DFT results

compound, symmetry, system, method, result
Sb4S5, P21, pressure: 1 GPa, r²SCAN+D3(BJ), calculated smallest direct gap 1.626 eV
Ag2ScF5, Immm, at 6 GPa, r²SCAN+SOC, volume 13.2 Å³/atom
Sc3PtGa5, P-62m, -, DFT-PBEsol, elastic constant C33 192.2 GPa; elastic constant C44 90.23 GPa; Poisson's ratio (Hill average) 0.233; longitudinal speed of sound in a polycrystal 5.321 km/s; transverse speed of sound in a polycrystal 3.139 km/s; elastic Debye temperature 402.2 K
LiInGe2O6, R3, -, r²SCAN+rVV10, formation energy -1.89 eV/atom